Simulation summary

compound, functional, interface separation energy [J m-2], shortest interatomic distance across the interface [Å], interface dipole [eV]
P-3m1 BaMg2Bi2(0001) on P-3m1 Ge2As2Te5(0001), r²SCAN+rVV10, 0.516, 2.94, -0.481